Calculated properties

Calculations on tetragonal InBi (indium monobismuthide) in P4/nmm ((110)-plane biaxial strain: +0.8%) with r2SCAN (remark: doubtful: the k-mesh, or the interpolation on it, may be too coarse) yield a density of states within about 0.2 eV of the Fermi level of 0.235 states/eV per atom and a mean Fermi velocity of 5.971 10⁵ m/s. Calculations on trigonal Ni₂Cu₂LiLa in P-3m1 with PBEsol yield a density of states within about 0.2 eV of the Fermi level of 0.513 states/eV per atom.